Relaxed structures from a DFT study of a neutral Ga atom on Ge's site in clean Ge(001)-2×1

They can include metastable forms and reference structures, such as a clean host or a free molecule. Learned potentials proposed many of the starting structures, and made any amorphous part.

A slab (GaGe111H16), relaxed in r2SCAN+rVV10 with the first 32 atoms held:
128
Lattice="11.3144 0 0 0 11.3144 0 0 0 32.5" pbc="T T F"
H 3.415 0.586 6
H 9.072 0.586 6
H 5.071 2.242 6
H 10.728 2.242 6
H 0.586 3.415 6
H 6.244 3.415 6
H 2.242 5.071 6
H 7.899 5.071 6
H 3.415 6.244 6
H 9.072 6.244 6
H 5.071 7.899 6
H 10.728 7.899 6
H 0.586 9.072 6
H 6.244 9.072 6
H 2.242 10.728 6
H 7.899 10.728 6
Ge 4.243 1.414 7
Ge 9.9 1.414 7
Ge 1.414 4.243 7
Ge 7.072 4.243 7
Ge 4.243 7.072 7
Ge 9.9 7.072 7
Ge 1.414 9.9 7
Ge 7.072 9.9 7
Ge 0 0 8.414
Ge 5.657 0 8.414
Ge 2.829 2.829 8.414
Ge 8.486 2.829 8.414
Ge 0 5.657 8.414
Ge 5.657 5.657 8.414
Ge 2.829 8.486 8.414
Ge 8.486 8.486 8.414
Ge 1.414 1.414 9.817
Ge 7.071 1.414 9.824
Ge 4.243 4.243 9.824
Ge 9.899 4.244 9.818
Ge 1.414 7.071 9.824
Ge 7.071 7.072 9.817
Ge 4.242 9.901 9.817
Ge 9.9 9.9 9.824
Ge 2.828 0 11.228
Ge 8.486 0 11.24
Ge 0 2.829 11.227
Ge 5.657 2.828 11.241
Ge 2.829 5.657 11.24
Ge 8.485 5.658 11.229
Ge 0 8.485 11.241
Ge 5.657 8.487 11.227
Ge 4.237 1.409 12.646
Ge 9.905 1.42 12.644
Ge 1.408 4.238 12.644
Ge 7.075 4.249 12.646
Ge 4.249 7.078 12.644
Ge 9.895 7.067 12.647
Ge 1.419 9.905 12.646
Ge 7.066 9.896 12.645
Ge 0.004 0.006 14.062
Ge 2.817 2.818 14.062
Ge 8.497 2.841 14.061
Ge 5.66 5.664 14.063
Ge 11.309 5.65 14.063
Ge 2.84 8.495 14.062
Ge 8.476 8.477 14.063
Ge 5.652 11.308 14.063
Ge 7.072 1.423 15.446
Ge 1.417 7.074 15.449
Ge 1.41 1.412 15.497
Ge 4.232 4.244 15.45
Ge 9.904 4.245 15.499
Ge 7.07 7.067 15.495
Ge 4.247 9.9 15.497
Ge 9.894 9.902 15.451
Ge 2.83 -0.001 16.923
Ge 8.482 0.009 16.859
Ge 0 2.827 16.931
Ge 5.657 2.837 16.854
Ge 2.82 5.656 16.869
Ge 8.488 5.658 16.929
Ge -0.001 8.485 16.855
Ge 5.659 8.48 16.927
Ge 4.267 1.445 18.292
Ge 9.868 1.398 18.311
Ge 7.045 4.223 18.305
Ge 1.427 4.267 18.32
Ge 4.222 7.04 18.308
Ge 9.93 7.096 18.305
Ge 1.388 9.875 18.297
Ge 7.098 9.925 18.297
Ge 5.673 0.021 19.708
Ge 8.42 2.78 19.74
Ge 2.896 2.888 19.728
Ge 5.646 5.641 19.744
Ge 2.767 8.422 19.72
Ge 8.552 8.551 19.72
Ge 11.295 11.294 19.719
Ge 11.309 5.667 19.751
Ge 1.421 1.453 21.013
Ge 7.104 7.12 21.026
Ge 4.202 9.893 21.002
Ge 9.808 4.261 21.076
Ge 7.033 1.387 21.233
Ge 1.404 7.033 21.244
Ge 9.939 9.917 21.246
Ge 4.293 4.239 21.258
Ge 2.799 -0.001 22.409
Ge 11.301 2.852 22.405
Ge 5.641 8.513 22.393
Ge 8.405 5.696 22.517
Ge 8.495 0.007 22.695
Ge 5.692 2.815 22.749
Ge 2.864 5.652 22.715
Ge 0.015 8.464 22.72
Ge 4.084 1.414 23.984
Ge 9.924 1.551 24.008
Ge 1.439 4.09 24.007
Ge 4.327 7.187 23.998
Ge 7.117 9.738 24
Ge 1.619 9.811 24.021
Ga 7.265 4.079 24.141
Ge 9.752 7.111 24.051
Ge 0.769 0.665 24.783
Ge 10.597 4.933 24.831
Ge 4.961 10.582 24.792
Ge 6.469 6.274 24.863
Ge 2.408 2.379 25.617
Ge 3.329 8.863 25.633
Ge 9.031 3.209 25.693
Ge 8.053 8.079 25.655

A slab (GaGe111H16), relaxed in r2SCAN+rVV10 with the first 32 atoms held:
128
Lattice="11.3144 0 0 0 11.3144 0 0 0 32.5" pbc="T T F"
H 3.415 0.586 6
H 9.072 0.586 6
H 5.071 2.242 6
H 10.728 2.242 6
H 0.586 3.415 6
H 6.244 3.415 6
H 2.242 5.071 6
H 7.899 5.071 6
H 3.415 6.244 6
H 9.072 6.244 6
H 5.071 7.899 6
H 10.728 7.899 6
H 0.586 9.072 6
H 6.244 9.072 6
H 2.242 10.728 6
H 7.899 10.728 6
Ge 4.243 1.414 7
Ge 9.9 1.414 7
Ge 1.414 4.243 7
Ge 7.072 4.243 7
Ge 4.243 7.072 7
Ge 9.9 7.072 7
Ge 1.414 9.9 7
Ge 7.072 9.9 7
Ge 0 0 8.414
Ge 5.657 0 8.414
Ge 2.829 2.829 8.414
Ge 8.486 2.829 8.414
Ge 0 5.657 8.414
Ge 5.657 5.657 8.414
Ge 2.829 8.486 8.414
Ge 8.486 8.486 8.414
Ge 1.415 1.414 9.818
Ge 7.071 1.414 9.824
Ge 4.243 4.243 9.824
Ge 9.9 4.243 9.818
Ge 1.414 7.072 9.825
Ge 7.072 7.072 9.818
Ge 4.243 9.9 9.818
Ge 9.9 9.9 9.824
Ge 2.828 0 11.227
Ge 8.486 0 11.238
Ge 0.001 2.829 11.225
Ge 5.656 2.828 11.238
Ge 2.829 5.657 11.238
Ge 8.485 5.657 11.227
Ge 0 8.486 11.238
Ge 5.657 8.487 11.226
Ge 4.237 1.409 12.645
Ge 9.905 1.42 12.643
Ge 1.41 4.238 12.644
Ge 7.075 4.247 12.645
Ge 4.249 7.077 12.644
Ge 9.895 7.067 12.645
Ge 1.418 9.905 12.645
Ge 7.067 9.896 12.644
Ge 0.005 0.007 14.058
Ge 2.82 2.819 14.058
Ge 8.494 2.835 14.057
Ge 5.663 5.664 14.058
Ge 11.31 5.651 14.056
Ge 2.838 8.495 14.057
Ge 8.475 8.479 14.058
Ge 5.653 11.31 14.058
Ge 4.24 4.243 15.448
Ge 1.417 7.072 15.447
Ge 9.896 9.9 15.45
Ge 1.41 1.414 15.493
Ge 7.075 1.415 15.452
Ge 9.901 4.246 15.489
Ge 7.071 7.069 15.494
Ge 4.246 9.901 15.492
Ge 0 8.487 16.849
Ge 2.831 0.002 16.912
Ge 5.665 2.839 16.851
Ge 11.311 2.832 16.914
Ge 2.828 5.656 16.855
Ge 8.492 5.661 16.915
Ge 5.656 8.483 16.917
Ge 8.484 11.312 16.862
Ge 4.269 1.446 18.286
Ge 9.874 1.399 18.301
Ge 7.055 4.231 18.302
Ge 1.428 4.27 18.299
Ge 4.219 7.045 18.3
Ge 9.929 7.096 18.3
Ge 1.395 9.871 18.29
Ge 7.095 9.91 18.306
Ge 5.682 0.032 19.698
Ge 8.445 2.799 19.724
Ge 2.874 2.882 19.699
Ge 5.639 5.637 19.722
Ge 0.025 5.69 19.727
Ge 2.777 8.431 19.71
Ge 8.531 8.508 19.728
Ge 11.291 11.288 19.697
Ge 1.436 1.419 21
Ge 4.227 9.888 20.995
Ge 9.875 4.259 21.053
Ge 7.087 7.069 21.066
Ge 7.044 1.417 21.214
Ge 4.254 4.253 21.218
Ge 1.409 7.059 21.249
Ge 9.922 9.909 21.215
Ge 0.051 2.872 22.389
Ge 5.659 8.524 22.399
Ge 2.817 11.298 22.388
Ge 8.494 5.645 22.53
Ge 8.483 0.007 22.637
Ge 5.635 2.817 22.668
Ge 2.878 5.683 22.696
Ge 0.008 8.506 22.694
Ge 4.093 1.409 23.954
Ge 9.987 1.46 23.958
Ge 1.465 4.125 23.988
Ge 9.791 7.108 24.033
Ge 4.252 7.272 24.02
Ge 1.598 9.847 24.014
Ge 7.108 9.788 23.997
Ga 6.958 4.226 24.131
Ge 0.831 0.709 24.771
Ge 9.166 3.59 24.782
Ge 6.391 6.448 24.83
Ge 4.966 10.619 24.797
Ge 10.918 5.223 25.137
Ge 2.46 2.433 25.56
Ge 8.087 8.12 25.577
Ge 3.282 8.931 25.64

A slab (GaGe111H16), relaxed in r2SCAN+rVV10 with the first 32 atoms held:
128
Lattice="11.3144 0 0 0 11.3144 0 0 0 32.5" pbc="T T F"
H 3.415 0.586 6
H 9.072 0.586 6
H 5.071 2.242 6
H 10.728 2.242 6
H 0.586 3.415 6
H 6.244 3.415 6
H 2.242 5.071 6
H 7.899 5.071 6
H 3.415 6.244 6
H 9.072 6.244 6
H 5.071 7.899 6
H 10.728 7.899 6
H 0.586 9.072 6
H 6.244 9.072 6
H 2.242 10.728 6
H 7.899 10.728 6
Ge 4.243 1.414 7
Ge 9.9 1.414 7
Ge 1.414 4.243 7
Ge 7.072 4.243 7
Ge 4.243 7.072 7
Ge 9.9 7.072 7
Ge 1.414 9.9 7
Ge 7.072 9.9 7
Ge 0 0 8.414
Ge 5.657 0 8.414
Ge 2.829 2.829 8.414
Ge 8.486 2.829 8.414
Ge 0 5.657 8.414
Ge 5.657 5.657 8.414
Ge 2.829 8.486 8.414
Ge 8.486 8.486 8.414
Ge 1.414 1.414 9.818
Ge 7.072 1.414 9.824
Ge 4.243 4.243 9.824
Ge 9.9 4.243 9.818
Ge 1.414 7.071 9.824
Ge 7.072 7.072 9.818
Ge 4.243 9.9 9.818
Ge 9.9 9.9 9.824
Ge 2.829 0 11.229
Ge 8.486 0 11.241
Ge 0 2.829 11.229
Ge 5.657 2.829 11.239
Ge 2.829 5.657 11.241
Ge 8.485 5.657 11.229
Ge 0 8.486 11.24
Ge 5.657 8.486 11.228
Ge 4.239 1.41 12.645
Ge 9.905 1.419 12.646
Ge 1.41 4.238 12.646
Ge 7.075 4.247 12.645
Ge 4.248 7.076 12.646
Ge 9.896 7.067 12.645
Ge 1.419 9.905 12.645
Ge 7.066 9.896 12.646
Ge 0.005 0.005 14.064
Ge 2.82 2.819 14.064
Ge 8.494 2.838 14.064
Ge 5.661 5.661 14.064
Ge 11.309 5.652 14.064
Ge 2.838 8.496 14.063
Ge 8.476 8.476 14.063
Ge 5.653 11.311 14.064
Ge 1.413 1.411 15.496
Ge 7.075 1.417 15.454
Ge 4.239 4.24 15.455
Ge 9.901 4.246 15.496
Ge 1.417 7.075 15.451
Ge 7.07 7.067 15.494
Ge 4.244 9.905 15.494
Ge 9.896 9.897 15.452
Ge 2.83 0.001 16.929
Ge 8.488 0 16.869
Ge 0 2.829 16.923
Ge 5.657 2.829 16.866
Ge 2.825 5.658 16.869
Ge 8.485 5.656 16.929
Ge 0 8.486 16.864
Ge 5.657 8.486 16.92
Ge 4.267 1.437 18.309
Ge 9.882 1.395 18.307
Ge 7.048 4.22 18.309
Ge 1.431 4.262 18.308
Ge 4.222 7.053 18.301
Ge 9.925 7.094 18.306
Ge 1.389 9.877 18.306
Ge 7.092 9.918 18.301
Ge 5.686 0.02 19.731
Ge 8.42 2.758 19.735
Ge 2.895 2.899 19.734
Ge 5.627 5.637 19.73
Ge 0.01 5.669 19.739
Ge 2.772 8.43 19.732
Ge 8.542 8.541 19.731
Ge 11.303 11.302 19.738
Ge 1.455 1.44 21.038
Ge 9.856 4.22 21.04
Ge 7.096 7.087 21.027
Ge 4.215 9.887 21.028
Ge 7.019 1.414 21.25
Ge 4.296 4.242 21.249
Ge 1.393 7.044 21.245
Ge 9.922 9.926 21.244
Ge -0.001 2.829 22.424
Ge 5.656 8.487 22.412
Ge 2.836 0 22.463
Ge 8.473 5.661 22.464
Ge 8.466 0.012 22.691
Ge 2.85 5.644 22.691
Ge 0 8.485 22.708
Ga 5.657 2.828 22.755
Ge 9.872 1.564 24.016
Ge 1.445 4.09 24.017
Ge 9.739 7.128 24.03
Ge 4.25 7.203 24.01
Ge 1.577 9.84 24.029
Ge 7.069 9.765 24.011
Ge 4.092 1.463 24.058
Ge 7.223 4.19 24.06
Ge 0.698 0.679 24.813
Ge 10.617 4.972 24.809
Ge 6.413 6.36 24.835
Ge 4.905 10.606 24.832
Ge 2.35 2.363 25.648
Ge 8.967 3.29 25.647
Ge 8.051 8.099 25.646
Ge 3.268 8.87 25.643

A slab (GaGe111H16), relaxed in r2SCAN+rVV10 with the first 32 atoms held:
128
Lattice="11.3144 0 0 0 11.3144 0 0 0 32.5" pbc="T T F"
H 3.415 0.586 6
H 9.072 0.586 6
H 5.071 2.242 6
H 10.728 2.242 6
H 0.586 3.415 6
H 6.244 3.415 6
H 2.242 5.071 6
H 7.899 5.071 6
H 3.415 6.244 6
H 9.072 6.244 6
H 5.071 7.899 6
H 10.728 7.899 6
H 0.586 9.072 6
H 6.244 9.072 6
H 2.242 10.728 6
H 7.899 10.728 6
Ge 4.243 1.414 7
Ge 9.9 1.414 7
Ge 1.414 4.243 7
Ge 7.072 4.243 7
Ge 4.243 7.072 7
Ge 9.9 7.072 7
Ge 1.414 9.9 7
Ge 7.072 9.9 7
Ge 0 0 8.414
Ge 5.657 0 8.414
Ge 2.829 2.829 8.414
Ge 8.486 2.829 8.414
Ge 0 5.657 8.414
Ge 5.657 5.657 8.414
Ge 2.829 8.486 8.414
Ge 8.486 8.486 8.414
Ge 1.415 1.414 9.817
Ge 7.071 1.414 9.824
Ge 4.243 4.243 9.824
Ge 9.9 4.243 9.817
Ge 1.414 7.071 9.824
Ge 7.072 7.072 9.817
Ge 4.243 9.9 9.817
Ge 9.9 9.9 9.824
Ge 2.829 0 11.229
Ge 8.486 0 11.241
Ge 0 2.828 11.227
Ge 5.657 2.829 11.242
Ge 2.829 5.657 11.241
Ge 8.486 5.657 11.229
Ge 0 8.486 11.242
Ge 5.657 8.486 11.227
Ge 4.237 1.409 12.646
Ge 9.906 1.419 12.645
Ge 1.408 4.237 12.644
Ge 7.076 4.25 12.646
Ge 4.249 7.077 12.644
Ge 9.896 7.065 12.646
Ge 1.42 9.905 12.646
Ge 7.066 9.895 12.645
Ge 0.005 0.005 14.065
Ge 2.817 2.819 14.064
Ge 8.498 2.841 14.062
Ge 11.311 5.65 14.065
Ge 5.661 5.664 14.065
Ge 2.84 8.495 14.064
Ge 8.474 8.474 14.062
Ge 5.653 11.31 14.065
Ge 7.076 1.421 15.448
Ge 9.895 9.894 15.449
Ge 1.41 1.413 15.497
Ge 4.235 4.243 15.452
Ge 9.903 4.246 15.499
Ge 1.422 7.072 15.451
Ge 7.069 7.069 15.499
Ge 4.248 9.901 15.497
Ge 2.829 0 16.927
Ge 8.486 0 16.858
Ge 0 2.829 16.935
Ge 5.66 2.837 16.858
Ge 2.828 5.657 16.874
Ge 8.486 5.657 16.934
Ge 5.658 8.485 16.935
Ge 11.312 8.477 16.858
Ge 4.27 1.444 18.293
Ge 9.871 1.389 18.304
Ge 7.045 4.222 18.311
Ge 1.43 4.271 18.318
Ge 4.227 7.043 18.318
Ge 9.927 7.092 18.311
Ge 1.387 9.87 18.293
Ge 7.1 9.926 18.304
Ge 5.673 0.024 19.722
Ge 8.431 2.776 19.735
Ge 2.898 2.891 19.728
Ge 2.76 8.424 19.728
Ge 8.541 8.539 19.734
Ge 11.298 11.29 19.721
Ge 5.671 5.662 19.76
Ge 11.301 5.652 19.76
Ge 1.443 1.433 21.005
Ge 4.213 9.883 21.007
Ge 9.816 4.23 21.077
Ge 7.154 7.086 21.076
Ge 7.043 1.394 21.242
Ge 4.279 4.271 21.246
Ge 1.379 7.043 21.247
Ge 9.929 9.92 21.242
Ge 2.827 0.002 22.424
Ge 0.005 2.823 22.393
Ge 5.652 8.493 22.394
Ga 8.485 5.659 22.565
Ge 8.486 0 22.696
Ge 5.65 2.821 22.725
Ge 2.829 5.657 22.699
Ge 0.007 8.493 22.725
Ge 4.054 1.46 24.022
Ge 9.895 1.563 24.001
Ge 1.384 4.112 23.976
Ge 4.276 7.2 23.976
Ge 7.081 9.75 24.003
Ge 1.604 9.853 24.022
Ge 7.212 4.129 24.108
Ge 9.761 7.185 24.108
Ge 0.724 0.692 24.786
Ge 10.58 5.048 24.829
Ge 6.392 6.263 24.832
Ge 4.936 10.619 24.784
Ge 2.351 2.432 25.62
Ge 3.309 8.881 25.618
Ge 8.976 3.239 25.671
Ge 7.999 8.074 25.674

A slab (GaGe111H16), relaxed in r2SCAN+rVV10 with the first 32 atoms held:
128
Lattice="11.3144 0 0 0 11.3144 0 0 0 32.5" pbc="T T F"
H 3.415 0.586 6
H 9.072 0.586 6
H 5.071 2.242 6
H 10.728 2.242 6
H 0.586 3.415 6
H 6.244 3.415 6
H 2.242 5.071 6
H 7.899 5.071 6
H 3.415 6.244 6
H 9.072 6.244 6
H 5.071 7.899 6
H 10.728 7.899 6
H 0.586 9.072 6
H 6.244 9.072 6
H 2.242 10.728 6
H 7.899 10.728 6
Ge 4.243 1.414 7
Ge 9.9 1.414 7
Ge 1.414 4.243 7
Ge 7.072 4.243 7
Ge 4.243 7.072 7
Ge 9.9 7.072 7
Ge 1.414 9.9 7
Ge 7.072 9.9 7
Ge 0 0 8.414
Ge 5.657 0 8.414
Ge 2.829 2.829 8.414
Ge 8.486 2.829 8.414
Ge 0 5.657 8.414
Ge 5.657 5.657 8.414
Ge 2.829 8.486 8.414
Ge 8.486 8.486 8.414
Ge 1.414 1.414 9.818
Ge 7.071 1.415 9.824
Ge 4.243 4.243 9.822
Ge 9.9 4.243 9.818
Ge 1.415 7.071 9.824
Ge 7.072 7.072 9.818
Ge 4.243 9.9 9.818
Ge 9.9 9.9 9.823
Ge 2.828 0 11.23
Ge 8.486 0 11.24
Ge 0 2.828 11.23
Ge 5.656 2.83 11.24
Ge 2.83 5.656 11.24
Ge 8.486 5.658 11.23
Ge 0 8.486 11.24
Ge 5.658 8.486 11.23
Ge 4.237 1.412 12.645
Ge 9.904 1.419 12.646
Ge 1.412 4.237 12.645
Ge 7.073 4.249 12.645
Ge 4.249 7.074 12.645
Ge 9.897 7.067 12.646
Ge 1.419 9.904 12.646
Ge 7.067 9.897 12.646
Ge 0.005 0.005 14.066
Ge 5.652 -0.001 14.063
Ge 2.819 2.819 14.068
Ge 8.492 2.839 14.061
Ge -0.001 5.652 14.063
Ge 5.662 5.662 14.069
Ge 2.839 8.492 14.062
Ge 8.476 8.476 14.065
Ge 1.41 1.41 15.5
Ge 7.072 1.422 15.455
Ge 4.239 4.239 15.458
Ge 9.903 4.245 15.487
Ge 1.421 7.072 15.455
Ge 7.071 7.071 15.5
Ge 4.246 9.903 15.487
Ge 9.897 9.897 15.455
Ge 8.483 0.002 16.866
Ge 5.656 2.829 16.875
Ge 11.307 2.832 16.924
Ge 2.829 5.656 16.876
Ge 8.493 5.653 16.924
Ge 0.002 8.484 16.866
Ge 5.654 8.492 16.924
Ge 2.832 11.307 16.925
Ge 4.246 1.44 18.307
Ge 9.874 1.393 18.309
Ge 1.439 4.246 18.307
Ge 7.045 4.24 18.305
Ge 4.24 7.045 18.305
Ge 9.927 7.092 18.308
Ge 1.393 9.874 18.309
Ge 7.092 9.927 18.308
Ge 5.668 0.024 19.733
Ge 8.416 2.773 19.73
Ge 2.905 2.905 19.745
Ge 5.628 5.628 19.748
Ge 0.024 5.668 19.733
Ge 2.773 8.415 19.73
Ge 8.548 8.548 19.733
Ge 11.296 11.297 19.736
Ge 1.445 1.448 21.008
Ge 9.869 4.217 21.03
Ge 7.095 7.097 21.007
Ge 4.214 9.872 21.03
Ga 4.271 4.27 21.244
Ge 9.925 9.925 21.243
Ge 7.037 1.399 21.257
Ge 1.4 7.035 21.257
Ge 2.83 0.013 22.426
Ge 0.01 2.833 22.427
Ge 8.473 5.658 22.43
Ge 5.655 8.476 22.429
Ge 8.485 0.001 22.708
Ge 5.643 2.848 22.711
Ge 2.85 5.641 22.711
Ge 0.001 8.482 22.707
Ge 4.11 1.439 24.032
Ge 9.873 1.575 24.022
Ge 1.443 4.108 24.034
Ge 7.226 4.197 24.035
Ge 9.744 7.094 24.024
Ge 4.201 7.223 24.034
Ge 7.098 9.74 24.025
Ge 1.577 9.87 24.022
Ge 0.708 0.705 24.809
Ge 10.603 4.945 24.831
Ge 6.359 6.355 24.817
Ge 4.95 10.598 24.83
Ge 2.391 2.387 25.636
Ge 8.049 8.045 25.642
Ge 8.924 3.264 25.656
Ge 3.266 8.921 25.655

A slab (GaGe111H16), relaxed in r2SCAN+rVV10 with the first 32 atoms held:
128
Lattice="11.3144 0 0 0 11.3144 0 0 0 32.5" pbc="T T F"
H 3.415 0.586 6
H 9.072 0.586 6
H 5.071 2.242 6
H 10.728 2.242 6
H 0.586 3.415 6
H 6.244 3.415 6
H 2.242 5.071 6
H 7.899 5.071 6
H 3.415 6.244 6
H 9.072 6.244 6
H 5.071 7.899 6
H 10.728 7.899 6
H 0.586 9.072 6
H 6.244 9.072 6
H 2.242 10.728 6
H 7.899 10.728 6
Ge 4.243 1.414 7
Ge 9.9 1.414 7
Ge 1.414 4.243 7
Ge 7.072 4.243 7
Ge 4.243 7.072 7
Ge 9.9 7.072 7
Ge 1.414 9.9 7
Ge 7.072 9.9 7
Ge 0 0 8.414
Ge 5.657 0 8.414
Ge 2.829 2.829 8.414
Ge 8.486 2.829 8.414
Ge 0 5.657 8.414
Ge 5.657 5.657 8.414
Ge 2.829 8.486 8.414
Ge 8.486 8.486 8.414
Ge 1.414 1.414 9.817
Ge 7.071 1.414 9.825
Ge 4.243 4.243 9.825
Ge 9.899 4.243 9.817
Ge 1.414 7.071 9.825
Ge 7.072 7.072 9.816
Ge 4.243 9.899 9.817
Ge 9.9 9.9 9.825
Ge 2.828 0 11.228
Ge 8.486 0 11.242
Ge 0 2.828 11.228
Ge 5.657 2.828 11.242
Ge 2.829 5.657 11.242
Ge 8.485 5.659 11.228
Ge 0 8.486 11.242
Ge 5.658 8.485 11.228
Ge 4.237 1.407 12.646
Ge 9.906 1.42 12.646
Ge 1.407 4.237 12.646
Ge 7.075 4.251 12.645
Ge 4.251 7.076 12.645
Ge 9.894 7.067 12.646
Ge 1.42 9.906 12.646
Ge 7.067 9.894 12.646
Ge 0.005 0.005 14.065
Ge 2.818 2.818 14.063
Ge 8.496 2.844 14.062
Ge 5.662 5.663 14.069
Ge 11.307 5.651 14.064
Ge 2.844 8.496 14.062
Ge 8.475 8.475 14.066
Ge 5.651 11.307 14.064
Ge 7.073 1.422 15.443
Ge 1.421 7.073 15.444
Ge 1.411 1.411 15.498
Ge 4.236 4.237 15.453
Ge 9.898 4.25 15.501
Ge 7.069 7.069 15.503
Ge 4.25 9.898 15.502
Ge 9.897 9.897 15.452
Ge 8.478 0.005 16.855
Ge 5.66 2.829 16.863
Ge 11.313 2.831 16.929
Ge 2.828 5.66 16.863
Ge 8.483 5.66 16.944
Ge 0.004 8.479 16.855
Ge 5.66 8.483 16.944
Ge 2.831 11.313 16.929
Ge 4.27 1.436 18.306
Ge 9.87 1.393 18.298
Ge 7.025 4.23 18.316
Ge 1.435 4.269 18.307
Ge 4.23 7.025 18.316
Ge 9.921 7.114 18.308
Ge 1.393 9.87 18.299
Ge 7.114 9.921 18.308
Ge 5.674 0.006 19.732
Ge 8.42 2.776 19.724
Ge 2.884 2.884 19.732
Ge 0.005 5.674 19.733
Ge 2.776 8.419 19.724
Ge 11.297 11.298 19.716
Ge 5.662 5.662 19.78
Ge 8.537 8.538 19.751
Ge 1.428 1.433 21.006
Ge 9.86 4.219 21.036
Ge 4.216 9.865 21.035
Ga 7.118 7.12 21.051
Ge 7.045 1.39 21.241
Ge 4.266 4.265 21.234
Ge 1.391 7.043 21.241
Ge 9.929 9.929 21.221
Ge 2.818 0.009 22.412
Ge 0.004 2.822 22.414
Ge 8.493 5.658 22.463
Ge 5.654 8.498 22.461
Ge 8.498 0.003 22.693
Ge 5.66 2.831 22.706
Ge 2.833 5.658 22.705
Ge 0.004 8.495 22.692
Ge 4.095 1.418 23.994
Ge 9.866 1.579 24.019
Ge 1.425 4.091 23.997
Ge 9.764 7.118 24.045
Ge 4.197 7.233 24.05
Ge 7.126 9.759 24.045
Ge 1.581 9.863 24.017
Ge 7.237 4.191 24.053
Ge 0.702 0.698 24.777
Ge 10.601 4.981 24.834
Ge 6.348 6.342 24.808
Ge 4.988 10.594 24.833
Ge 2.389 2.382 25.606
Ge 8.043 8.037 25.645
Ge 8.927 3.244 25.684
Ge 3.247 8.922 25.681

A slab (GaGe111H16), relaxed in r2SCAN+rVV10 with the first 32 atoms held:
128
Lattice="11.3144 0 0 0 11.3144 0 0 0 32.5" pbc="T T F"
H 3.415 0.586 6
H 9.072 0.586 6
H 5.071 2.242 6
H 10.728 2.242 6
H 0.586 3.415 6
H 6.244 3.415 6
H 2.242 5.071 6
H 7.899 5.071 6
H 3.415 6.244 6
H 9.072 6.244 6
H 5.071 7.899 6
H 10.728 7.899 6
H 0.586 9.072 6
H 6.244 9.072 6
H 2.242 10.728 6
H 7.899 10.728 6
Ge 4.243 1.414 7
Ge 9.9 1.414 7
Ge 1.414 4.243 7
Ge 7.072 4.243 7
Ge 4.243 7.072 7
Ge 9.9 7.072 7
Ge 1.414 9.9 7
Ge 7.072 9.9 7
Ge 0 0 8.414
Ge 5.657 0 8.414
Ge 2.829 2.829 8.414
Ge 8.486 2.829 8.414
Ge 0 5.657 8.414
Ge 5.657 5.657 8.414
Ge 2.829 8.486 8.414
Ge 8.486 8.486 8.414
Ge 1.414 1.414 9.818
Ge 7.071 1.416 9.824
Ge 4.245 4.242 9.824
Ge 9.898 4.244 9.817
Ge 1.415 7.072 9.824
Ge 7.073 7.07 9.817
Ge 4.243 9.899 9.818
Ge 9.9 9.901 9.824
Ge 2.829 0 11.23
Ge 8.486 0.004 11.241
Ge 5.658 2.829 11.246
Ge 11.311 2.829 11.228
Ge 2.833 5.657 11.241
Ge 8.486 5.657 11.233
Ge 0 8.486 11.243
Ge 5.657 8.482 11.228
Ge 4.237 1.408 12.649
Ge 1.408 4.239 12.637
Ge 4.253 7.073 12.65
Ge 9.897 7.068 12.648
Ge 1.419 9.906 12.648
Ge 7.066 9.896 12.637
Ge 9.902 1.424 12.65
Ge 7.076 4.249 12.652
Ge 0.003 0.007 14.069
Ge 2.811 2.822 14.06
Ge 8.495 2.841 14.078
Ge 0.001 5.648 14.063
Ge 5.664 5.661 14.08
Ge 2.841 8.494 14.067
Ge 8.472 8.481 14.06
Ge 5.656 11.303 14.062
Ge 1.409 1.414 15.5
Ge 7.055 1.422 15.454
Ge 4.24 4.22 15.453
Ge 9.899 4.267 15.5
Ge 1.421 7.073 15.454
Ge 7.091 7.066 15.5
Ge 4.248 9.901 15.5
Ge 9.893 9.898 15.453
Ge 8.482 0.009 16.864
Ge 5.672 2.847 16.881
Ge 11.305 2.832 16.931
Ge 2.837 5.654 16.865
Ge 0.004 8.49 16.868
Ge 5.661 8.476 16.931
Ge 2.828 11.313 16.935
Ge 8.473 5.645 16.952
Ge 4.271 1.442 18.286
Ge 9.869 1.396 18.317
Ga 7.048 4.222 18.303
Ge 1.436 4.267 18.305
Ge 4.228 7.038 18.319
Ge 9.923 7.093 18.287
Ge 1.392 9.878 18.305
Ge 7.094 9.925 18.304
Ge 5.673 0.023 19.727
Ge 8.405 2.776 19.724
Ge 2.896 2.89 19.723
Ge 5.652 5.625 19.733
Ge 0.006 5.67 19.73
Ge 2.768 8.423 19.728
Ge 8.543 8.538 19.724
Ge 11.297 11.298 19.732
Ge 1.439 1.449 21.022
Ge 9.868 4.195 21.025
Ge 7.081 7.106 21.028
Ge 4.217 9.875 21.022
Ge 7.065 1.384 21.244
Ge 4.263 4.282 21.246
Ge 1.388 7.039 21.243
Ge 9.92 9.92 21.242
Ge 2.826 0.004 22.421
Ge 0.01 2.835 22.443
Ge 8.484 5.658 22.419
Ge 5.658 8.502 22.444
Ge 5.655 2.822 22.693
Ge 2.821 5.65 22.717
Ge 11.312 8.481 22.704
Ge 8.485 11.305 22.717
Ge 4.097 1.431 24.019
Ge 9.871 1.566 24.029
Ge 7.222 4.209 24.015
Ge 9.749 7.088 24.026
Ge 4.211 7.226 24.027
Ge 1.57 9.87 24.017
Ge 1.451 4.086 24.054
Ge 7.117 9.741 24.057
Ge 0.7 0.697 24.817
Ge 10.614 4.948 24.824
Ge 6.354 6.348 24.814
Ge 4.971 10.606 24.821
Ge 8.914 3.264 25.64
Ge 3.263 8.924 25.643
Ge 2.405 2.373 25.65
Ge 8.053 8.023 25.651
